DFT-r2SCAN predicts that orthorhombic Ag$_5$As (space group Cmmm) has an orbital-resolved DOS at E$_F$ for Ag 4d (eV⁻¹ per Ag atom) of 0.050, an orbital-resolved DOS at E$_F$ for As 4s (eV⁻¹ per As atom) of 0.025 and an orbital-resolved DOS at E$_F$ for As 4p (eV⁻¹ per As atom) of 0.63.
DFT-r2SCAN predicts that V2CrPd6 (space group Fmmm) has an orbital-resolved DOS at E$_F$ for V 3d (eV⁻¹ per V atom) of 1.00, an orbital-resolved DOS at E$_F$ for Cr 3d (eV⁻¹ per Cr atom) of 0.89 and an orbital-resolved DOS at E$_F$ for Pd 4d (eV⁻¹ per Pd atom) of 0.36.
DFT-r2SCAN predicts that Ta2Nb3 (space group C2/m) has an orbital-resolved DOS at E$_F$ for Ta 5d (eV⁻¹ per Ta atom) of 1.07 and an orbital-resolved DOS at E$_F$ for Nb 4d (eV⁻¹ per Nb atom) of 1.05.
r²SCAN+rVV10 predicts that Y6As5Te (space group C2/m) has an orbital-resolved DOS at E$_F$ for Y 4d (eV⁻¹ per Y atom) of 0.28, an orbital-resolved DOS at E$_F$ for As 4s (eV⁻¹ per As atom) of 0.001, an orbital-resolved DOS at E$_F$ for As 4p (eV⁻¹ per As atom) of 0.052, an orbital-resolved DOS at E$_F$ for Te 5s (eV⁻¹ per Te atom) of 0.001 and an orbital-resolved DOS at E$_F$ for Te 5p (eV⁻¹ per Te atom) of 0.046.
DFT-r2SCAN predicts that monoclinic Ti$_6$C$_3$ON$_2$ (space group C2/m) has an orbital-resolved DOS at E$_F$ for Ti 3d (eV⁻¹ per Ti atom) of 0.55, an orbital-resolved DOS at E$_F$ for C 2p (eV⁻¹ per C atom) of 0.065, an orbital-resolved DOS at E$_F$ for O 2p (eV⁻¹ per O atom) of 0.094 and an orbital-resolved DOS at E$_F$ for N 2p (eV⁻¹ per N atom) of 0.084.
r²SCAN+rVV10 predicts that UBi (space group Pm-3m) has an orbital-resolved DOS at E$_F$ for U 6d (eV⁻¹ per U atom) of 0.083, an orbital-resolved DOS at E$_F$ for U 5f (eV⁻¹ per U atom) of 0.55, an orbital-resolved DOS at E$_F$ for Bi 6s (eV⁻¹ per Bi atom) of 0.022 and an orbital-resolved DOS at E$_F$ for Bi 6p (eV⁻¹ per Bi atom) of 0.13.
DFT-r2SCAN gives orthorhombic Sr$_3$Au$_3$Al$_2$ (space group Cmcm) an orbital-resolved DOS at E$_F$ for Sr 4d (eV⁻¹ per Sr atom) of 0.49, an orbital-resolved DOS at E$_F$ for Au 5d (eV⁻¹ per Au atom) of 0.059 and an orbital-resolved DOS at E$_F$ for Al 3p (eV⁻¹ per Al atom) of 0.59.
DFT-r2SCAN gives hexagonal YNi$_3$Ga$_2$ (space group P6/mmm) an orbital-resolved DOS at E$_F$ for Y 4d (eV⁻¹ per Y atom) of 0.58, an orbital-resolved DOS at E$_F$ for Ni 3d (eV⁻¹ per Ni atom) of 0.44, an orbital-resolved DOS at E$_F$ for Ga 4s (eV⁻¹ per Ga atom) of 0.026 and an orbital-resolved DOS at E$_F$ for Ga 4p (eV⁻¹ per Ga atom) of 0.30.
DFT-r2SCAN predicts that monoclinic FeCoPd$_2$ (space group Cm) has an orbital-resolved DOS at E$_F$ for Fe 3d (eV⁻¹ per Fe atom) of 0.30, an orbital-resolved DOS at E$_F$ for Co 3d (eV⁻¹ per Co atom) of 0.75 and an orbital-resolved DOS at E$_F$ for Pd 4d (eV⁻¹ per Pd atom) of 0.24.
DFT-r2SCAN predicts that tetragonal Cu$_2$ZrSb$_2$O$_4$Se$_2$ (space group I4/mmm) has an orbital-resolved DOS at E$_F$ for Cu 3d (eV⁻¹ per Cu atom) of 0.011, an orbital-resolved DOS at E$_F$ for Zr 4d (eV⁻¹ per Zr atom) of 0.002, an orbital-resolved DOS at E$_F$ for Sb 5s (eV⁻¹ per Sb atom) of 0.004, an orbital-resolved DOS at E$_F$ for Sb 5p (eV⁻¹ per Sb atom) of 0.003, an orbital-resolved DOS at E$_F$ for O 2p (eV⁻¹ per O atom) of 0.002 and an orbital-resolved DOS at E$_F$ for Se 4p (eV⁻¹ per Se atom) of 0.019.
DFT-r2SCAN gives Mg2Co2Ga (space group P4/mbm) an orbital-resolved DOS at E$_F$ for Co 3d (eV⁻¹ per Co atom) of 0.088, an orbital-resolved DOS at E$_F$ for Ga 4s (eV⁻¹ per Ga atom) of 0.001 and an orbital-resolved DOS at E$_F$ for Ga 4p (eV⁻¹ per Ga atom) of 0.009.
DFT-r2SCAN predicts that orthorhombic Hf$_4$CuC$_2$ (space group Cmcm) has an orbital-resolved DOS at E$_F$ for Hf 5d (eV⁻¹ per Hf atom) of 0.54, an orbital-resolved DOS at E$_F$ for Cu 3d (eV⁻¹ per Cu atom) of 0.14 and an orbital-resolved DOS at E$_F$ for C 2p (eV⁻¹ per C atom) of 0.097.